Computed values

crystal; space group; case; theory; remark; result
V2GaC; P63/mmc; Hf substituting for Ga, 1 in 8; DFT (LDA); -; density of states N(E) averaged over approximately E_F ± 0.4 eV 0.606 states/eV per atom
Sc3InAl2N6; Pm; -; AM05; -; "calculated maximum gap around the Fermi energy 0.994 eV; calculated energy of the lowest unoccupied state relative to the highest occupied state 0.994 eV"
ordered In0.25Al0.75P0.5As0.5; #38; neutral arsenic monovacancy (next to 4 Al), 32-atom cell; hybrid DFT (HSE06); doubtful: the moment doesn't fit the electron count, so bands are partly filled on this k-mesh; "calculated maximum gap around the Fermi energy 0.718 eV; calculated energy of the lowest unoccupied state relative to the highest occupied state 0.000 eV; net μ_spin per cell 0.501 Bohr magnetons; maximum local spin moment 0.042 Bohr magnetons"
ZnCu2SiSTe3; #8; mercury replacing zinc, 1 in 4; DFT (PBEsol); -; substitution energy 0.62 eV
FeZnSn2O6 (iron zinc tin oxide); #146; cobalt replacing iron, 1 in 4; DFT (LDA); -; "density of states N(E) averaged over approximately E_F ± 0.4 eV 0.400 states/eV per atom; spin polarisation of the electronic states near the Fermi level -96.65 %; net μ_spin per cell 15.27 Bohr magnetons; maximum local spin moment 3.678 Bohr magnetons"
Ca3SbBr3; #221; neutral calcium monovacancy, 28-atom cell, from the pure elements; DFT (PBEsol); doubtful; formation energy E_f 4.58 eV
Ni5GeSi; #123; indium replacing germanium, 1 in 4; r²SCAN+SOC; doubtful: it includes the strain energy of another functional's geometry; substitution energy 0.88 eV
CoAgCs2I5Cl; #8; -; SevenNet-l3i5+D3(BJ) (machine-learned potential); -; "transverse acoustic velocity v_T in polycrystalline form 0.972 km/s; Debye characteristic temperature from elastic data 97.99 K"
LuSn2; Cmcm; (001) surface, 10.6 Å film; DFT (r2SCAN); -; surface energy σ 0.98 J/m^2
BaPt2Zn4; -; (100) film, about 8 Å thick (on the ordered crystal's own axes), with Cd for the outermost Zn; GAM; -; vacuum work function 3.70 eV
Sc3Te2S2; #12; (110) facet, 10.7 Å film; hybrid DFT (HSE06); -; calculated energy band gap 0.00 eV
YSc2Ga3N6; C2/m; neutral N vacancy (site 2 of 2), 36-atom cell; DFT (PBEsol); -; "calculated maximum gap around the Fermi energy 0.609 eV; calculated energy of the lowest unoccupied state relative to the highest occupied state 0.000 eV"
Sc2BiO2; I4/mmm; (101) surface, 3.5 Å film; WC; -; surface energy σ 0.93 J/m^2
intermetallic Ba2PtPd; #11; (010) facet, 6.9 Å film; DFT (LDA); -; ionization potential (IP) 2.25 eV
ordered In0.6Al0.4P0.6Sb0.4; #8; (010) facet, 6.3 Å film; HSEsol; doubtful: it includes the strain energy of another functional's geometry; surface energy σ 0.71 J/m^2
intermetallic Au3CuGa2; #59; (001) facet, 10.8 Å film; AM05; doubtful: it includes the strain energy of another functional's geometry; surface energy σ 1.28 J/m^2
Ca2Rh2Sb (calcium rhodium antimonide); #15; -; DFT (PBEsol); -; minimum nearest-neighbour distance 2.605 Å
YOs2Si2; I4/mmm; neutral Os interstitial, 25-atom cell, from the pure elements; MACE-MPA-0 (machine-learned potential); doubtful; formation energy E_f 3.32 eV
La3AuGa3Ge2 (lanthanum gold gallium germanide); #189; -; hybrid DFT (HSE06); doubtful: it includes the strain energy of another functional's geometry; enthalpy of formation -0.77 eV/atom
intermetallic WMo2Co2; #107; -; hybrid DFT (HSE06); doubtful: it includes the strain energy of another functional's geometry; enthalpy of formation 0.14 eV/atom
RuCuZn2; Fm-3m; -; rev-vdW-DF2; -; calculated energy band gap 0.00 eV
ordered In0.75Ga0.25Te0.5Se0.5; #156; bismuth replacing selenium (site 4 of 4), 1 in 12; r²SCAN+D3(BJ); -; "cell length a 4.137 Å; c lattice constant 33.88 Å; doped-site bond distance d_avg, averaged over the 3 nearest neighbours 2.749 Å; ΔV/V (per-atom volumes) 0.517 %"
intermetallic IrRh2In4; -; (10-11)-oriented film, about 8 Å thick (on the ordered crystal's own axes), with Ga for the outermost In; hybrid DFT (HSE06); -; calculated energy band gap 0.00 eV
AsP3; #8; nanosheet, 3 layers; HSE06+D3(BJ); -; calculated energy band gap 1.21 eV
W; Pm-3n; Cr substituting for W (12-fold site), 1 in 32; hybrid DFT (HSE06); -; density of states N(E) averaged over approximately E_F ± 0.4 eV 0.275 states/eV per atom
TlSe-type TlS; -; (100) facet, 11.5 Å film; r²SCAN+rVV10; -; ionization potential (IP) 5.91 eV
Na4Ag2I5Cl; C2/m; -; DFT (PBEsol); -; "density ρ 4.579 g/cm³; ⟨d_NN⟩ 2.871 Å; cell length a 7.697 Å; lattice parameter b 12.91 Å; c lattice constant 7.704 Å; angle β between the conventional lattice vectors a and c 112.1 degrees"
β-WP2; -; selenium replacing tungsten, 1 in 12; DFT (PBEsol); -; substitution energy 3.76 eV
Ge6SnSe8; -; neutral selenium monovacancy (next to 2 Ge and 1 Sn) in a sheet, 30-atom cell; HISS; -; ionization potential (IP) 5.82 eV
Ca2Ru2O7 (calcium ruthenium oxide); #227; -; HSE12s; doubtful: the cells may be in different spin or electronic states, so their differences needn't come from the stated change; density of states N(E) averaged over approximately E_F ± 0.4 eV 0.468 states/eV per atom
Sr2CaP4 (strontium calcium phosphide); #9; neutral interstitial calcium, 28-atom cell, from the pure elements; hybrid DFT (HSE06); doubtful: it includes the strain energy of another functional's geometry; formation energy E_f 1.53 eV
Rb2NaTlF6; Fm-3m; Pb substituting for Tl, 1 in 4; evGW0@r²SCAN; -; calculated energy of the lowest unoccupied state relative to the highest occupied state 3.576 eV